Computed values

Tl2MnSnTe4 in I-42m by GGA-PBEsol => net magnetic moment 0.00 μB per atom
HfCo$_{2}$Sn in P4/mmm by PET-OMat-S (machine-learned potential) => energy relative to the Fm-3m order 157.7 meV/atom
CoPd$_{3}$Ni$_{4}$ in P4/mmm by r2SCAN meta-GGA => density 10.29 g/cm³, mean distance to the nearest neighbour 2.545 Å, lattice constant a 2.646 Å, mean distance from the Pd site to its 12 nearest neighbours 2.630 Å
CaY$_{3}$Ga$_{8}$ in R3m by PET-OMAD-S (machine-learned potential) => bulk modulus 68 GPa
C$_{18}$H$_{12}$As$_{4}$ in P-1 by r²SCAN+D3(BJ) (remark: doubtful: the cells may differ in a second way, such as a distortion that only some of them made, so their differences needn't come from the stated change) => computed band gap 1.26 eV
Rb$_{2}$TlTb$_{3}$S$_{6}$ in C2/m, under 0.5 GPa by GGA-PBEsol => largest spin moment on one atom 5.861 μB
Co$_{5}$Pd$_{2}$Ni$_{5}$ in C2/m by PET-OMat-S (machine-learned potential) => lowest optical phonon at the zone centre (negative if imaginary) 123.7 cm⁻¹
RbI (rubidium iodide) in R3m by HISS => computed band gap 5.04 eV [measured: RbI (rocksalt, Fm-3m): band gap 6.1 eV]